| formula | symmetry | method | bulk modulus [GPa] |
|---|---|---|---|
| rhombohedral zinc metastannate | No. 155 | rigid-ion Morse (force field) | 160 |
| Rh5CoAl6 | Cmmm | r2SCAN | 211 |
| tetragonal Ba4SbTe2Br | No. 139 | HSE06 | 27 |
| cubic MoCr4In | No. 216 | PBEsol | 233 |